Calculated properties

the gas-phase dissociative ionization e⁻ + BFCl2 → BCl2 + F⁺ + 2 e⁻; PBE0-D3(BJ)//ωB97X-D3(BJ) (remark: not checked against measurements); thermodynamic threshold energy at 0 K 24.34 eV
Rh [Fm-3m, no. 225], free-standing (111) slab, 0.66 nm thick,, 3 layers of atoms, upper face decorated with ordered fluorine adatoms at an areal density of 8 nm⁻²; DFT-r2SCAN (remark: this method missed its lab check on elements' work functions); WF (avg. of top and bottom faces) 5.89 eV
gaseous Ni(PF3)4, name: tetrakis(trifluorophosphine)nickel; ωB97M-V//ωB97X-D3(BJ) (remark: not checked against measurements); EA_ad 0.58 eV; negative-ion vertical detachment energy 3.26 eV
amorphous multicomponent oxide with In, Ga and Zn cations in a mole ratio of 4:2:3, Zn atom (bonded to 5 O at 1.98 to 2.32 Å), pristine, quenched model 4; HSE06 on r²SCAN geometries (remark: such values missed their lab check; a learned potential made the glass); electric quadrupole interaction constant C_Q(⁶⁷Zn) -11.4 MHz